First-principles data

Compound, System, Functional, Remark, Electron affinity χ [eV]
W2Se3S, "freestanding sheet, +4.8% biaxial strain in its plane", PBEsol, doubtful, 4.3
PbO, "freestanding sheet, on the lattice of SnO", PBEsol, -, 1.9